Calculated properties

optB88-vdW//rev-vdW-DF2 predicts that the reaction CH3C(O)2CHC(CH3)O* + O* → CH3C(O)2CHC(CH2)O* + OH* on Mo(111) (remark: not checked against measurements) has a reaction energy (each species adsorbed separately) of 0.24 eV. ωB97M-V//ωB97X-D3(BJ) gives the gas-phase oxygen transfer CoCp(CO) + N2O → CoOCp(CO) + N2 (remark: this method missed its lab check on transition metals' reaction enthalpies; a species has a lower, rearranged form) a reaction enthalpy at 298 K of -123.7 kJ/mol, a Gibbs energy of reaction at 100 °C and 1 bar of -121.7 kJ/mol, a Gibbs energy of reaction at 200 °C and 1 bar of -121.3 kJ/mol, a Gibbs energy of reaction at 300 °C and 1 bar of -121.1 kJ/mol and a Gibbs energy of reaction at 400 °C and 1 bar of -120.8 kJ/mol. ωB97M-V/C-PCM//B3LYP-D4 predicts that aqueous Si-N acid hydrolysis of Si(NH₂)(OH)₂-NH₂ (SiN cluster model) with H₃O⁺ (plus 3 explicit H2O, etchant conc. 1 M, proceeding associatively) (remark: this method missed its lab check; ωB97M-V's Si-N barriers are far below those from measured etch rates) has a Gibbs energy barrier at 25 °C (largest rise from the reactants or any minimum reached first) of 27.5 kJ/mol and a log10 of the Eyring rate per bond in s⁻¹ (25 °C, 1 mol/L of etchant) of 8.0. rev-vdW-DF2 on r²SCAN+rVV10 geometries gives one Bi atom on free-standing pristine monolayer 1H-MoSe2 (remark: not checked against measurements; assumes that the spin changes freely) a barrier to pass through the sheet from where it lands of 5.33 eV.